Simulation summary

| Crystal | Space group | Case | Theory | Remark | Result |
|---|---|---|---|---|---|
| TaNO | I41md | -0.75% biaxial strain in the (001) plane | BEEF-vdW | - | strain energy 1.821 meV atom⁻¹; average in-plane stress (tensile positive) -2.795 GPa |
| Nb4B2SnO | P-6m2 | - | PBEsol | - | density of states N(E) averaged over approximately E_F ± 0.2 eV 0.448 states/eV per atom; Hill-averaged shear modulus G_H 83.45 GPa; VRH-averaged elastic modulus E 218.2 GPa; elastic stiffness coefficient c11 306.3 GPa; elastic stiffness coefficient c12 105.7 GPa; elastic stiffness coefficient c13 142.6 GPa |
| CaPbF6 | Fm-3m | at 4 GPa | PBEsol | - | lowest zone-center optical phonon frequency (negative if imaginary) -81.64 cm⁻¹; one-third of the trace of the high-frequency dielectric tensor 2.098; polarization-averaged long-wavelength refractive index 1.448; birefringence Δn (n_e − n_o) 0.000 |
| K2Pt3Se4 | #69 | - | PBEsol | - | enthalpy of formation -0.63 eV/atom |
| Ti2WRh | #123 | - | PET-OMat-S (machine-learned potential) | - | atomic volume 15.5 Å³/atom |
| Y2In3Ga3N8 | #156 | - | LDA | - | calculated minimum direct band gap 0.606 eV |
| SrAgPtSi2 | #119 | - | PBEsol | - | lowest zone-center optical phonon frequency (negative if imaginary) 74.67 cm⁻¹; basal-plane ρ_e-ph at 300 K 25.66 uOhm cm; ρ_ph(300 K) along c 16.33 uOhm cm; electron-phonon coupling parameter 0.486; electronic mean free path ℓ at 300 K 6.615 nm |
| NaFeO3 | #148 | - | PBEsol | - | total magnetic moment per atom 0.00 Bohr magnetons per atom |
| RbNaLiAs | #160 | - | HSE12s | - | calculated band-gap energy 0.44 eV |
| Na2MgZnB2N4 | C222 | - | TM | - | atomic volume 14.5 Å³/atom |
| AlPO4 | P21 | -2.4% biaxial strain in the (001) plane | r2SCAN+D3(BJ)-ATM | - | calculated minimum direct band gap 6.388 eV |
| Cd4S2SeTe | #115 | - | PBEsol | - | atomic volume 27.7 Å³/atom |
| PdZr2 | #140 | - | r2SCAN | - | density of states N(E) averaged over approximately E_F ± 0.2 eV 1.074 states/eV per atom |
| Y2CS | #160 | (11-20)-plane biaxial strain: -2.25% | r2SCAN | - | strain energy 15.07 meV atom⁻¹; average in-plane stress (tensile positive) -5.668 GPa |
| ordered Ca5Mg0.5Cd0.5 | #139 | - | PBEsol | - | enthalpy of formation -0.07 eV/atom |
| Ti2CrMn2Fe | #12 | lattice fixed to that of Zr2CrMn2Fe | vdW-DF-cx | doubtful | total magnetic moment per atom 0.53 Bohr magnetons per atom |
| HgHfF6 | Fm-3m | - | PET-MAD-S 1.6 (machine-learned potential) | - | Hill-averaged shear modulus G_H 12.91 GPa; VRH-averaged elastic modulus E 36.55 GPa; elastic stiffness coefficient c11 135.0 GPa; elastic stiffness coefficient c12 40.32 GPa; elastic stiffness coefficient c44 3.14 GPa; Poisson's ratio (Voigt–Reuss–Hill average) 0.415 |
| AlIn3P2AsSb | P1 | +2% uniaxial strain along [010], other dimensions held | HSE06 | - | lowest zone-center optical phonon frequency (negative if imaginary) 63.56 cm⁻¹ |
| Ca4Bi2O | I4/mmm | +1.5% shear strain between [100] and [001] | LDA | - | strain energy 0.446 meV atom⁻¹; shearing stress 0.382 GPa |
| ordered GeS0.5Se0.5 | #141 | - | optB88-vdW | - | lowest zone-center optical phonon frequency (negative if imaginary) -128.4 cm⁻¹ |
| KTlTe2 | #140 | - | r2SCAN | - | enthalpy of formation -0.67 eV/atom |
| Nb5VIn2 | #139 | - | MACE-MPA-0 (machine-learned potential) | - | compression modulus 126 GPa |
| La2CdCuSi2 | P-6m2 | - | PET-OMat-S (machine-learned potential) | - | elastic stiffness coefficient c44 48.04 GPa; Poisson's ratio (Voigt–Reuss–Hill average) 0.255; longitudinal wave velocity of the polycrystalline aggregate 4.590 km/s; transverse wave speed c_T in a polycrystalline solid 2.632 km/s; Θ_D (elastic) 304.9 K |
| manganese aluminum | #221 | (111)-plane biaxial strain: +2% | LDA | - | lowest zone-center optical phonon frequency (negative if imaginary) 322.9 cm⁻¹ |